First-principles data

Formula  Symmetry  System  experimental value  Functional  Remark  Result
MgZnO2  R-3m  -2% uniaxial strain along [0001]  -  PBEsol  -  a-axis lattice constant 3.022 Å; cell parameter along the c axis 14.33 Å; mass density 5.349 g/cm3; average nearest-neighbor distance ⟨d$_{NN}$⟩ 2.105 Å; min. O–1NN distance 2.096 Å; maximum first-shell O–neighbour separation r$_{max}$ 2.133 Å
wurtzite CdSe  P63mc  -  band gap 1.75 eV (n-type)  r2SCAN0  -  theoretical minimum direct energy gap 2.421 eV
V$_{2}$ScN$_{2}$I  P$\bar{6}$m2, No. 187  -  -  PET-MAD-S 1.6 (machine-learned potential)  -  bulk modulus B$_{0}$ 139 GPa
MoSiC$_{2}$  P3m1, No. 156  under 16 GPa  -  PBEsol  -  ΔV/V -6.058 %
InSc$_{2}$Al$_{2}$N$_{5}$  C2/m, No. 12  -  -  LDA  -  V/N 10.1 Å³/atom
cubic double perovskite NbYBa$_{2}$O$_{6}$  -  biaxial ε$_{∥}$ = +1%, (111) plane  -  PBEsol  doubtful: the result may have an error that comes from the set-up or the analysis  effective mass of electrons 0.66 m_e
ScAlO3  R3c  -  -  WC  -  directionally averaged hole effective mass (harmonic mean) 1.082 m_e
CsCl-type PdZn  -  -  -  r²SCAN  -  DOS within ~0.2 eV of E$_{F}$ 0.404 states/eV per atom; average band velocity magnitude at E$_{F}$ 7.009 10⁵ m/s